Calculated properties

hexagonal rubidium magnesium fluoride in P6_3/mmc by r2SCAN+U ΔSCF, scaled to measurement → estimated energy of Eu²⁺'s lowest 4f-5d absorption 3.66 eV
hexagonal Be4WO7 in P6_3mc by GGA-PBEsol → formation energy -2.58 eV per atom
matlockite-type BaClF in P4/nmm by TASK → calculated excess of the least direct gap over the band gap in TASK 0.00 eV
monoclinic Ca2Y3H13 in C2/m by r²SCAN → density 3.37 g/cm³, energy above competing phases 24 meV/atom, cohesive energy 3.28 eV/atom
rhombohedral Zr2TlN in R-3m by r²SCAN → magnetic moment 0.00 μB per atom
rock-salt YN in Fm-3m, (100) surface by GGA-PBE → surface energy 0.98 J/m²
OsPtBe2 in Fm-3m by r²SCAN → calculated band gap 0.00 eV
cubic BaAuBi in F-43m by GGA-PBE → density 8.76 g/cm³, energy above competing phases 121 meV/atom, cohesive energy 3.18 eV/atom, states at Fermi level 0.05 per eV per atom